- gamma-magnesium silver antimonide, (110)-oriented surface: DFT-r2SCAN surface energy per unit area 0.68 J m⁻²
- dihafnium selenide (Hf₂Se) in No. 194: r2SCAN+rVV10 formation energy per atom -0.96 eV per atom
- AgCu₂PSe₄ in No. 121: r2SCAN, quasi-harmonic to first order r²SCAN linear thermal expansion coefficient αc at room temperature -3.4 ppm/°C
- ThRh₅P₂ in No. 71: DFT-r2SCAN formation energy per atom -0.98 eV per atom
- Sc10Al4O3 in I4/mmm: DFT-r2SCAN formation energy per atom -1.39 eV per atom
- Ba2SrTeO6 in R-3: Meep, on r2SCAN with the gap of HSE06 metalens zone efficiency at 532 nm 20.5 %
- EuGd2Se4 in I-42d: DFT-r2SCAN density ρ 7.44 g cm⁻³, energy above the convex hull of competing phases 23 meV atom⁻¹, cohesive energy per atom 5.09 eV per atom
- Hf₂Pd₃Hg in No. 99: DFT-r2SCAN lowest Drude plasma frequency in any crystal direction 2.71 eV, maximum plasma frequency over all directions 3.95 eV, plasma frequency for light polarized along a 3.95 eV, ωp (E ∥ b) 3.95 eV, Drude plasma frequency for E ∥ c 2.71 eV, root mean square Fermi velocity 4.88 10⁵ m/s